Calculated properties

Crystal & System & Theory & Substitution energy E$_{sub}$ [eV] \\
\hline
chalcopyrite CuAlTe$_2$ & Ag incorporated on the Cu sublattice, 1/8 substitution & PBEsol & 0.06 \\